Computed values

Compound; Space group; System; Theory; Remark; Result
WZn2MnO6; No. 146; substitutional Cd impurity at the Mn site, 1 of 4 replaced; r2SCAN+rVV10; "not the ground state; doubtful: it includes the strain energy of another functional's geometry"; substitution energy 1.6 eV
ordered Hf0.5Zr0.5Sb0.5As0.5; No. 164; -; DFT (r2SCAN); -; density of states within about 0.2 eV of the Fermi energy 0.257 states/eV per atom
V2NbTa3C3; No. 8; neutral Ta vacancy defect (site 3 of 3), 27-atom host supercell, chemical potentials taken from the elemental phases; hybrid DFT (HSE06); doubtful: it includes the strain energy of another functional's geometry; defect formation enthalpy ΔHf 5.4 eV
Al7Ti3(110) surface; No. 12; 11.2 Å thick; DFT (PBEsol); -; E_surf 1.9 J/m^2
Al5In2P3Sb4; No. 8; neutral Al on the P site (next to 1 Al and 3 In), 42-atom host supercell, chemical potentials taken from the elemental phases; DFT (PBEsol); doubtful; defect formation enthalpy ΔHf 2.5 eV
PtNp(010) surface; No. 63; 20.6 Å thick; DFT (PBEsol); -; net spin moment 2.0 μ_B/atom
SnMgO2; No. 25; -; r2SCAN+rVV10; -; mean atomic volume 17 Å^3/atom
VFe2Ga; Fm-3m; Zn substituting for Ga, 1 in 8; DFT (PBEsol); -; density of states within about 0.4 eV of the Fermi energy 0.493 states/eV per atom
Al9Ru2Y3; No. 71; neutral Al vacancy defect (9-fold site), cell size N_atoms = 42; BEEF-vdW; -; density of states within about 0.4 eV of the Fermi energy 0.474 states/eV per atom
PdMn2Hf3(110) surface; No. 123; 9.0 Å thick; BEEF-vdW; doubtful: the cells may differ in a second way, such as a distortion that only some of them made, so their differences needn't come from the stated change; maximum spin magnetic moment on a single atom 2.729 μ_B
ordered Ba0.5Ca0.5Sc4Ga5; No. 139; -; DFT (r2SCAN); -; ΔHf -0.6 eV per atom
Al5In2Sb7; No. 119; -; r2SCAN0; -; "theoretical largest energy gap near the Fermi level 2.423 eV; theoretical energy of the lowest unoccupied state relative to the highest occupied state 2.423 eV"
Zn2Au2La(100) surface; No. 139; 4.1 Å thick; hybrid DFT (HSE06); doubtful: it includes the strain energy of another functional's geometry; E_surf 1.0 J/m^2
ordered Ba2Sr0.75Ca0.25NBi; No. 139; -; DFT (r2SCAN); -; E_mix (ref. Ba2SrNBi and Ba2CaNBi, both P4/mmm) 0.217 meV per atom
AuAgSb2Te2; No. 8; -; DFT (PBEsol); -; bulk modulus K 43 GPa
Al3CuCo; No. 160; substitutional Ga impurity at the Al site (next to 3 Co), 1 of 21 replaced; hybrid DFT (HSE06); -; "density of states within about 0.4 eV of the Fermi energy 0.300 states/eV per atom; spin polarization near the Fermi level -18.21 %; cell spin magnetic moment 13.13 μ_B; maximum spin magnetic moment on a single atom 1.883 μ_B"
CaLa2In; P4/mmm; neutral Ca vacancy, 32-atom cell; TASK; -; density of states within about 0.4 eV of the Fermi energy 0.771 states/eV per atom
NiBaO3; No. 186; substitutional Cd impurity at the Ni site, 1 of 6 replaced; hybrid DFT (HSE06); -; substitution energy 4.1 eV
Sc4Si2N; No. 139; -; MS-PBEl; -; theoretical band gap 0.0 eV
NbScB3(001) surface; No. 63; 9.3 Å thick; DFT (PBEsol); -; E_surf 3.5 J/m^2
InLaF6; No. 225; substitutional O impurity at the F site, 1 of 24 replaced; DD-r2SCANH; -; "cell spin magnetic moment 1 μ_B; maximum spin magnetic moment on a single atom 1.002 μ_B"
GaRh2Mn(110) surface; No. 225; 10.6 Å thick; hybrid DFT (HSE06); -; work function 4.5 eV
ZnCu2Cl4; No. 121; -; DFT (PBEsol); -; bulk modulus K 24 GPa
Y3GaSe2; Immm; (010) surface, 8.6 Å film; r2SCAN+rVV10; -; density of states within about 0.2 eV of the Fermi energy 0.343 states/eV per atom